compound & symmetry & system & method & result \\
\hline
TiTa$_{3}$O$_{6}$ & R-3, No. 148 & S$_{O}$ center (4-fold site), 1 in 24 & DFT-HSE06 & computed width of the largest electronic gap close to E$_{F}$ 1.148 eV; computed E$_{LUMO}$ − E$_{HOMO}$ 1.148 eV \\
Ta$_{5}$Mo$_{2}$(001) surface & I4/mmm, No. 139 & 11.4 Å film & DFT-HSE06 & computed energy gap 0.00 eV \\
InAlS3 & C2/m & - & optPBE-vdW & volume 24.2 Å^3/atom \\
Sb2Te3 & Fdd2 & - & DFT-r2SCAN & length of lattice vector a 13.40 Å; unit-cell parameter b 13.57 Å; c 7.869 Å \\